Crystal	Space group	System	Theory	Remark	Result
magnesium cadmium zinc sulfide (MgCdZn2S4)	Cm, #8	-	PBEsol	-	K_0 68 GPa
SrBiPO6	P312	-	PBEsol	-	static ε_r 12.5
Ta5W2 intermetallic	R-3m, #166	-	PET-OMAD-S (machine-learned potential)	-	volume 17.0 Å³ per atom
beryllium cadmium telluride (BeCd2Te3)	P3m1, #156	-	PBEsol	-	softest optical mode frequency at q = 0 (negative if unstable) 26.56 cm^-1; κ_l,avg (300 K) 4.053 W/m·K; phonon thermal conductivity κ_ph in the plane normal to c at 300 K 4.107 W/m·K; c-axis lattice thermal conductivity at 300 K 3.947 W/m·K; κ_l,avg (300 K, no isotope scattering) 4.131 W/m·K
InTlAl3Sb5	Imm2	-	PBEsol	-	Debye temperature Θ_D from the average sound velocity 224.1 K
CaScAu2Ga2 intermetallic	P-3m1, #164	-	HSE06	-	softest optical mode frequency at q = 0 (negative if unstable) 64.72 cm^-1
ZrTa3Cr8 intermetallic	P-4m2, #115	-	PET-OMat-S (machine-learned potential)	-	elastic stiffness c44 84.25 GPa; Poisson's ratio ν_H in the Hill approximation 0.348; longitudinal sound velocity v_l (polycrystalline) 5.661 km/s; transverse wave speed c_T in a polycrystalline solid 2.735 km/s; Debye temperature Θ_D from the average sound velocity 378.5 K
barium tantalum nitride (BaTaN3)	Cmcm, #63	-	BEEF-vdW	-	reciprocal of the direction-averaged inverse hole effective mass 0.830 m0
barium copper phosphide (BaCuP)	P6_3/mmc, #194	-	r²SCAN	-	volume 23.3 Å³ per atom
RbTaSCl4	C2, #5	+1% biaxial strain in the (010) plane	PBEsol	without LO-TO splitting	highest optical phonon frequency at Γ 462 cm^-1
silver strontium phosphide (Ag4SrP2)	R-3m, #166	-	HISS	without LO-TO splitting	highest optical phonon frequency at Γ 242 cm^-1
Al3SbTe2	C2/m, #12	-	HSE06	-	volume 24.0 Å³ per atom
Sc2SeP	P6_3/mmc, #194	-	WC	-	near-Fermi-level density of states (DOS, window half-width ≈ 0.2 eV) 0.457 states/eV per atom
tin indium selenide (SnIn2Se4)	R-3m, #166	-	rVV10	-	volume 27.1 Å³ per atom
BeCd4S4Se	R3m, #160	-	r²SCAN	-	volumetric mass density 4.637 g cm⁻³; mean nearest-neighbour (NN) spacing 2.423 Å; a-axis lattice constant 4.041 Å; c 50.59 Å; mean Cd-site bond distance (CN = 4) 2.543 Å
ordered Mo0.5W1.5Ta	P-3m1, #164	-	rev-vdW-DF2	doubtful: it includes the strain energy of another functional's geometry	formation energy -0.12 eV atom⁻¹
CrIr3 intermetallic	Pm-3m, #221	-	LDA	-	magnetization M 0.27 μB per atom
Ca2ZrMnO6	Fm-3m	-	PBEsol	not the ground state	K_0 184 GPa
NbRh3	Pm-3m	-3% biaxial strain in the (111) plane	r²SCAN	-	near-Fermi-level density of states (DOS, window half-width ≈ 0.2 eV) 0.503 states/eV per atom; mean magnitude of the group velocity on the Fermi surface 5.736 10⁵ m/s; average in-plane stress (σ_xx + σ_yy)/2 (tensile > 0) -21.38 GPa
ScTaTiFe3 intermetallic	I4/mmm, #139	-	r²SCAN+rVV10	-	near-Fermi-level density of states (DOS, window half-width ≈ 0.4 eV) 0.458 states/eV per atom; mixing energy relative to ScTi2Fe3 and ScTa2Fe3 in the P4/mmm structure -20.91 meV per atom
beryllium zinc selenide (BeZnSe2)	P3m1, #156	-3% uniaxial strain along [0001]	r²SCAN	-	mean strain normal to the load axis 0.678 %
lanthanum nickel aluminum germanide (LaNiAl4Ge2)	R-3m, #166	+2% biaxial strain in the (0001) plane	MACE-MPA-0 (machine-learned potential)	-	volume 20.3 Å³ per atom
RbCaSbI6	P312	-	r²SCAN	-	volume 48.7 Å³ per atom
AlSnTe3	P-31m	-	SCAN	doubtful: it includes the strain energy of another functional's geometry	formation energy -0.24 eV atom⁻¹